{"formula": "ClO₂F + O channel of gas-phase ClO₃F dissociation", "xc": "ωB97M-V//ωB97X-D3(BJ)", "remark": "not checked against measurements", "bond dissociation energy at 0 K [eV]": 2.13}
{"formula": "clean cobalt (0001) surface", "case": "reaction C2H3O2* → C2H3O* + O* at a full inhibitor layer of acetic acid (bound by AcOH → C2H3O2* + ½ H2; 6.8 per nm²), lateral cell area: 1.47 nm²", "xc": "transition-state theory on optB88-vdW//r2SCAN+rVV10", "remark": "r2SCAN+rVV10 missed its lab check on layers' densities and losses; other bonds change too", "Arrhenius activation energy of the forward reaction (250 °C) [eV]": 1.06, "log10 of the rate constant of the forward reaction in s⁻¹ (250 °C)": 3.0, "log10 of the forward rate per site in s⁻¹, ignoring the reverse reaction (250 °C)": 3.0}
{"formula": "amorphous 4:1:1 indium-gallium-zinc oxide", "case": "O atom (bonded to 4 In; 3.85 Å from the defect) at interstitial H (charge -1; as a hydroxyl; nearest metals In at 2.4 Å, Zn at 2.6 Å, In at 2.8 Å, In at 2.8 Å and In at 3.1 Å)", "xc": "HSE06 on r2SCAN geometries", "remark": "such values missed their lab check; a learned potential made the glass; metals trap two of the electrons, and in HSE06 such forms are almost never as stable as charge +1; includes a lasting rearrangement of the glass", "quadrupole coupling C_Q of ¹⁷O [MHz]": -3.04}
{"formula": "amorphous 3:1:1 indium-gallium-zinc oxide", "case": "In atom (with a share of the trapped electrons; neighbours O at 2.13, 2.14, 2.18 and 2.22 Å; nearest metal In at 3.24 Å; 1.91 Å from the defect) at an O vacancy (charge 0; the missing O was bonded to 3 In; nearest metals In at 1.9 Å, In at 1.9 Å, In at 2.0 Å, Ga at 3.5 Å and In at 3.8 Å)", "xc": "r2SCAN meta-GGA", "remark": "such values missed their lab check, which had only other elements; a learned potential made the glass", "quadrupole coupling C_Q of ¹¹⁵In [MHz]": 165, "field-gradient asymmetry η": 0.56}